| crystal | symmetry | theory | remark | result |
|---|---|---|---|---|
| BaZnSbF | P4/nmm | PET-MAD-S 1.6+D3(BJ) (machine-learned potential) | - | arithmetic mean of the Voigt and Reuss shear moduli 25.90 GPa; isotropic Young's modulus in the Voigt–Reuss–Hill (VRH) scheme 65.61 GPa; single-crystal elastic constant C11 99.91 GPa; single-crystal elastic constant C12 17.43 GPa; single-crystal elastic constant C13 34.93 GPa; single-crystal elastic constant C33 55.34 GPa |
| NbZrSi2O8 | I-4m2 | SevenNet-0 (machine-learned potential) | - | arithmetic mean of the Voigt and Reuss shear moduli 75.89 GPa; isotropic Young's modulus in the Voigt–Reuss–Hill (VRH) scheme 200.7 GPa; single-crystal elastic constant C11 318.4 GPa; single-crystal elastic constant C12 69.64 GPa; single-crystal elastic constant C13 140.4 GPa; single-crystal elastic constant C33 385.3 GPa |
| Cd3Hg3SSe5 | P3m1 | PBE | doubtful | arithmetic mean of the Voigt and Reuss shear moduli 13.24 GPa; isotropic Young's modulus in the Voigt–Reuss–Hill (VRH) scheme 36.14 GPa; single-crystal elastic constant C11 62.60 GPa; single-crystal elastic constant C12 39.83 GPa; single-crystal elastic constant C13 30.40 GPa; single-crystal elastic constant C33 73.92 GPa |
| CdI2-type SnSe2 | - | PBE+D3(BJ) | - | arithmetic mean of the Voigt and Reuss shear moduli 19.64 GPa; isotropic Young's modulus in the Voigt–Reuss–Hill (VRH) scheme 49.48 GPa; single-crystal elastic constant C11 102.8 GPa; single-crystal elastic constant C12 28.25 GPa; single-crystal elastic constant C13 17.79 GPa |